Simulation summary

Within TPSS, NbNF (space group Pmn21) is found to have a DOS near E_F (about ±0.2 eV) of 0.351 states/eV per atom. Within PBEsol, TaVS₅ (space group I4mm) is found to have a DOS near E_F (about ±0.2 eV) of 0.571 states/eV per atom.